Computed values

half-Heusler ErAuSn (space group F-43m), holes; HSE06; absolute Seebeck coefficient S(T = 300 K) at doping level N = 1e+18 cm⁻³: 248 μV/K; absolute Seebeck coefficient S(T = 300 K) at doping level N = 1e+19 cm⁻³: 290 μV/K; absolute Seebeck coefficient S(T = 300 K) at doping level N = 1e+20 cm⁻³: 117 μV/K; absolute Seebeck coefficient S(T = 300 K) at doping level N = 1e+21 cm⁻³: 28 μV/K
tetragonal Cd1 Cu2 Se4 Si1 (space group I-42m), p-type conduction; r²SCAN + SOC (remark: The undoped crystal's own electrons and holes change the coefficient by 10 μV/K or more up to 10¹⁹ per cm³ at 900 K, and the second set's often at heavier doping and lower temperature too. Those values hang on the gap, and on giving electrons and holes the same relaxation time. r2SCAN usually makes a gap too narrow. HSE06 gives these bands a gap of 1.45 eV); absolute Seebeck coefficient S(T = 300 K) at doping level N = 1e+18 cm⁻³: 563 μV/K; absolute Seebeck coefficient S(T = 300 K) at doping level N = 1e+19 cm⁻³: 368 μV/K; absolute Seebeck coefficient S(T = 300 K) at doping level N = 1e+20 cm⁻³: 194 μV/K; absolute Seebeck coefficient S(T = 300 K) at doping level N = 1e+21 cm⁻³: 81 μV/K
Rb2Te5 (space group C2/m), electrons; r²SCAN + SOC (remark: The undoped crystal's own electrons and holes change the coefficient by 10 μV/K or more up to 10¹⁸ per cm³ at 600 K and up to 10¹⁹ at 900 K, and the second set's often at heavier doping and lower temperature too. Those values hang on the gap, and on giving electrons and holes the same relaxation time. r2SCAN usually makes a gap too narrow. HSE06 gives these bands a gap of 0.76 eV); absolute Seebeck coefficient S(T = 300 K) at doping level N = 1e+18 cm⁻³: -527 μV/K; absolute Seebeck coefficient S(T = 300 K) at doping level N = 1e+19 cm⁻³: -334 μV/K; absolute Seebeck coefficient S(T = 300 K) at doping level N = 1e+20 cm⁻³: -168 μV/K; absolute Seebeck coefficient S(T = 300 K) at doping level N = 1e+21 cm⁻³: -43 μV/K
YBiMg2O6 (space group R3), electrons; r²SCAN + SOC; absolute Seebeck coefficient S(T = 300 K) at doping level N = 1e+18 cm⁻³: -419 μV/K; absolute Seebeck coefficient S(T = 300 K) at doping level N = 1e+19 cm⁻³: -228 μV/K; absolute Seebeck coefficient S(T = 300 K) at doping level N = 1e+20 cm⁻³: -79 μV/K; absolute Seebeck coefficient S(T = 300 K) at doping level N = 1e+21 cm⁻³: -18 μV/K